Calculated properties

magnesium- and titanium-codoped wurtzite AlN, with 16.7% and 16.7% of cation sites occupied, respectively, (0001) thin film under -1% biaxial strain, one quasirandom Al32Mg8Ti8N48 supercell, monodomain state by r2SCAN (remark: the same calculation in r2SCAN+rVV10 missed its lab check) => d33,f along the film normal 5.29 pm/V
polar orthorhombic (Pca21) ZrO2 with Mg on 3.12% of the cation sites and compensating vacancies on 1.56% of the O sites, (001) film at +2% biaxial strain, one quasi-random Zr31MgO63 cell, single domain, axis 1 the long one and 3 along the polarization as counted from fluorite by r2SCAN+rVV10 (remark: not checked against measurements) => d33,f along the film normal -6.12 pm/V
lanthanum-doped HfO2 in the polar Pca2_1 phase, La on 6.25% of cation sites with compensating V_O on 1.56% of O sites, ε_biax = -1%, (001) film, one Hf30La2O63 SQS, monodomain, axes: 1 long, 3 along P (P = 0 in fluorite) by r2SCAN+rVV10 (remark: not checked against measurements) => d33,f along the film normal -3.08 pm/V
scandium-doped Hf0.5Zr0.5O2 in the polar Pca2_1 phase, Sc on 6.25% of cation sites with compensating V_O on 1.56% of O sites, ε_biax = -3%, (001) film, one Hf15Zr15Sc2O63 SQS, monodomain, axes: 1 long, 3 along P (P = 0 in fluorite) by PBEsol (remark: not checked against measurements; functionals disagree widely) => d33,f along the film normal -0.68 pm/V
wurtzite AlN with 16.7% Lu on the cation sublattice, (0001) thin film under -3% biaxial strain, one quasirandom Al40Lu8N48 supercell, monodomain state by r2SCAN (remark: the same calculation in r2SCAN+rVV10 missed its lab check) => d33,f along the film normal 2.99 pm/V
wurtzite AlN with Zn on 16.7% of the cation sites and Hf on 16.7% of the cation sites, (0001) film at -2% biaxial strain, one quasi-random Al32Zn8Hf8N48 cell, single domain by r2SCAN+rVV10 (remark: this method missed its lab check) => d33,f along the film normal 5.18 pm/V
polar orthorhombic (Pca21) HfO2, ε_biax = +1%, (011) film, monodomain, axes: 1 long, 3 along P (P = 0 in fluorite) by r2SCAN+rVV10 (remark: not checked against measurements) => d33,f along the film normal -1.95 pm/V
wurtzite AlN with 16.7% In on the cation sublattice, (0001) thin film under +3% biaxial strain, one quasirandom Al40In8N48 supercell, monodomain state by PBEsol (remark: the same calculation in r2SCAN+rVV10 missed its lab check) => d33,f along the film normal 7.62 pm/V